Calculated properties

Calculations on an O atom (neighbours Ga at 1.83 Å (which has 4 O), Zn at 1.89 Å (4 O), Ga at 2.00 Å (4 O), In at 2.65 Å (6 O); 2.06 Å from the defect) at an O vacancy (charge +2; the missing O was bonded to 2 Ga and 1 Zn; nearest metals Ga at 1.9 Å, Zn at 1.9 Å, Ga at 2.0 Å, Zn at 3.2 Å and Zn at 3.3 Å) in amorphous InGaZnO4 (cooled at 3 K/ps) with LAK on r²SCAN geometries (remark: such values missed their lab check; a learned potential made the glass) yield a quadrupole coupling C_Q of ¹⁷O of 4.42 MHz and a field-gradient asymmetry η of 0.63.